Crystal	Symmetry	System	Functional	Remark	Result
orthorhombic Cr2ZrTi2CP4	Imm2	-	MS-PBEl	doubtful: it includes the strain energy of another functional's geometry	formation energy from the elements -0.58 eV per atom
tetragonal Ag4AuSnSb2	P-4m2	-	rMS-RPBEl	-	calculated E_gap 0.00 eV
monoclinic HfZrVN2	Cm	-	MACE-MPA-0 (machine-learned potential)	without LO-TO splitting	top zone-centre optical mode 572 cm-1
hexagonal nickel monosulfide	-	-0.75% equibiaxial strain in (0001)	GGA-PBEsol	doubtful	average Fermi velocity 3.662 10⁵ m/s
HfZr4Se5Te5	P3m1	-	SCAN+rVV10	doubtful: it includes the strain energy of another functional's geometry	formation energy from the elements -1.22 eV per atom
orthorhombic ordered In0.75Al0.25Sb	Amm2	-	SCAN0	-	calculated E_gap 1.35 eV
Al8GaSi	P1	-	PET-OMAD-S (machine-learned potential)	doubtful	compression modulus 77 GPa
SnO	Pmn21	+1.8% shear strain between [001] and [010]	rev-vdW-DF2	-	hole eff. mass (directional harmonic avg.) 0.883 m_0; energy difference ΔE with respect to the unstrained lattice 0.249 meV per atom; shear stress component 0.235 GPa
Ba2TiSnS6	P4mm	-	SevenNet-0 (machine-learned potential)	doubtful: it relaxed to a cell whose proportions differ from the given one's by over 8%	cell volume per atom 26.9 Å3/atom
rhombohedral In4BAs3Sb2	R3m	+1% equibiaxial strain in (11-20)	BEEF-vdW	-	cell volume per atom 29.7 Å3/atom
orthorhombic ordered Sn0.375Si0.625	Pmm2	-	PET-OMAD-S (machine-learned potential)	without LO-TO splitting	top zone-centre optical mode 439 cm-1
Mn2GeCl6	P-31m	-	rev-vdW-DF2	doubtful	conduction-band effective mass 4.74 m_0
hexagonal TaW3Se6Te2	P-6m2	-	rev-vdW-DF2	-	cell volume per atom 21.9 Å3/atom
orthorhombic ordered Sn0.5Si0.5C3	Amm2	[010] axis strained by +2%, remaining dimensions unchanged	mBEEF	doubtful: the k-mesh, or the interpolation on it, may be too coarse	power reflection coefficient at 589 nm 15.78 %; n(589 nm) 1.365; k (589 nm) 0.943
orthorhombic C2H6S2	P212121	-	rVV10	-	cell volume per atom 11.1 Å3/atom
monoclinic Sr4GeSeBr2	P2/m	-	PBE0	-	lowest photon energy hν with α ≥ 10 μm⁻¹ 2.037 eV; power reflection coefficient at 589 nm 23.41 %; n(589 nm) 2.756; k (589 nm) 0.534; n(193 nm) 1.873; k (193 nm) 1.080
tetragonal LiZr2Mo	P4/mmm	-	AM05	-	electronic density of states near the Fermi level (within about 0.2 eV) 1.184 states/eV per atom; average Fermi velocity 2.713 10⁵ m/s
cubic NbNi4Al	F-43m	-	PET-OMat-S (machine-learned potential)	without LO-TO splitting	top zone-centre optical mode 417 cm-1
Fe2Co2Cu5Au3	Cm	-	HSE	-	magnetic moment 0.88 μB per atom
GeSb2Se2Te2	R-3m	at 2 GPa	GGA-PBEsol	-	cell volume per atom 25.2 Å3/atom
monoclinic Ag2MgGeSe3Te	Cm	-	HSE	-	calculated E_gap 0.95 eV
tetragonal ZrCu2Ni2In	P-4m2	-	GGA-PBEsol	-	cell volume per atom 13.8 Å3/atom
trigonal BaSbAsO6	P312	-	GGA-PBEsol	doubtful	hole eff. mass (directional harmonic avg.) 3.301 m_0
orthorhombic TaRh2B4	Immm	-	HSE	-	calculated E_gap 0.00 eV